{"formula": "Nb2InScO8", "sg": "#3", "case": "(1+1) SL", "xc": "HSE06", "crystal density [g/cm³]": 5.541, "average nearest-neighbor distance ⟨dNN⟩ [Å]": 1.990, "unit-cell parameter a [Å]": 4.755, "lattice constant b [Å]": 5.789, "c-axis lattice parameter [Å]": 5.156, "conventional unit-cell parameter β [°]": 90.23}